Computed values

* interstitial Cu in amorphous Y<sub>2</sub>Si<sub>2</sub>O<sub>7</sub>, charge state +2, E<sub>F</sub> at midgap, averaged over the lowest-energy site of each cell: PBEsol on r2SCAN geometries (remark: not checked against measurements; a learned potential made the glass; the glass settled further in some cells) solution energy (against bulk Cu) 2.46 eV, solution energy (against a free Cu atom) -1.61 eV
* HfAl<sub>2</sub>O<sub>5</sub> with an amorphous structure, one He atom, lowest-energy site in one cell, centered 2.37 Å from the nearest atom of the pristine glass, shortest contact He–O 2.41 Å: PBE0-D3(BJ) on r2SCAN+rVV10 geometries (remark: not checked against measurements; a learned potential made the glass) solution energy (from the free gas, negative if bound) 0.26 eV
* cubic Al<sub>3</sub>Sc (Pm-3m), Ga-for-Al substitution (Ga<sub>Al</sub>): PBEsol on r2SCAN geometries (remark: not checked against measurements) solution energy (against bulk Ga and bulk Al) -0.12 eV
* densified glassy SiO<sub>2</sub>, one HCl molecule, lowest-energy site in one cell, centered 2.73 Å from the nearest atom of the pristine glass, shortest contact H–O 1.70 Å: r2SCAN+rVV10 (remark: not checked against measurements; the glass is a bond-switching model; for the intact gas, which may also react with the glass) solution energy (from the free gas, negative if bound) -0.08 eV, zero-point correction to the solution energy 0.06 eV
* cubic Ni<sub>3</sub>Si (Pm-3m), one B atom captured by the Si monovacancy, B adjacent to 12 Ni, counting the cost of creating the vacancy, α-rhombohedral boron as B source, pure Si as sink for the removed atom: PBEsol on rescaled r2SCAN geometries (remark: not checked against measurements) solution energy (without zero-point energy) 2.58 eV
* TiAl3 (I4/mmm), Mo on Al's site, the lowest of the inequivalent sites, rich limits set by the pure elements or spontaneous vacancies, ignoring other compounds: PBEsol on r2SCAN geometries (remark: not checked against measurements) solution energy (Ti-rich, Mo from bulk Mo) 0.44 eV, solution energy (Al-rich, Mo from bulk Mo) 0.98 eV
* cubic NiAl (Pm-3m), S at an interstitial site (S<sub>i</sub>), lowest-energy site, S coordinated by 4 Ni and 2 Al, S from H<sub>2</sub>S with H<sub>2</sub> as by-product: r2SCAN (remark: not checked against measurements) solution energy (without zero-point energy) 4.46 eV, solution energy (with zero-point energy) 4.39 eV
* Ru (P63/mmc), interstitial C, most stable site, C next to 6 Ru, C taken from diamond: RPBE on rescaled r2SCAN geometries (remark: the same calculation in r2SCAN missed its lab check on heats of solution) solution energy (without zero-point energy) 1.44 eV
* CH<sub>2</sub>-bridged OSG (SiCOH) with CH<sub>2</sub> at 25% of the bridging sites (modeled as Si<sub>32</sub>C<sub>16</sub>O<sub>48</sub>H<sub>32</sub>), one HCl molecule, lowest-energy site in one cell, centered 2.56 Å from the nearest atom of the pristine glass, shortest contact H–O 1.74 Å: PBE0-D3(BJ) on r2SCAN+rVV10 geometries (remark: not checked against measurements; the glass is a bond-switching model) solution energy (from the free gas, negative if bound) -0.47 eV
* interstitial Co in amorphous HfO<sub>2</sub>, q = 0, ensemble mean over amorphous models, lowest-energy site in each: r2SCAN+rVV10 on r2SCAN geometries (remark: not checked against measurements; a learned potential made the glass; the glass settled further in some cells) solution energy (against bulk Co) 2.02 eV, solution energy (against a free Co atom) -2.87 eV
* tetragonal TiAlN<sub>2</sub> (I4<sub>1</sub>/amd), Co at an interstitial site (Co<sub>i</sub>), ordered alloy: RPBE on r2SCAN geometries (remark: not checked against measurements) solution energy (against bulk Co) 5.77 eV
* tetragonal MoSi<sub>2</sub> (I4/mmm), Ge-for-Mo substitution (Ge<sub>Mo</sub>): PBEsol on r2SCAN geometries (remark: not checked against measurements; may not be converged with the cell's size) solution energy (against bulk Ge and bulk Mo) 5.51 eV